DFT results

According to r²SCAN+rVV10, hafnium-site zirconium in tetragonal Hf₂Ge in I4/mcm, tetragonal (25% Zr-doped) has a near-Fermi-level density of states (DOS, window half-width ≈ 0.4 eV) of 0.397 states/eV per atom.
According to r²SCAN, C substituting for N (next to 3 Al and 1 In) in InAl2N2P in P3m1 (12.5% C) has a near-Fermi-level density of states (DOS, window half-width ≈ 0.4 eV) of 0.084 states/eV per atom.
At the r²SCAN level, tetragonal palladium monoselenide in P4₂/mmc, tetragonal (remark: doubtful) shows a near-Fermi-level density of states (DOS, window half-width ≈ 0.4 eV) of 0.202 states/eV per atom.
At the GGA-PBE level, Cr3C2 in Pnma shows a near-Fermi-level density of states (DOS, window half-width ≈ 0.4 eV) of 0.712 states/eV per atom.